First-principles data

## BaFeSi [P21/c]
PBE results
unit cell dimension a: 6.804 Å
unit-cell parameter b: 6.962 Å
unit-cell parameter c: 7.697 Å
interaxial angle β in the conventional cell: 122.8 degrees

## HfWN2 [P-3m1]
SevenNet-l3i5 (machine-learned potential) results
atomic volume: 11 A^3/atom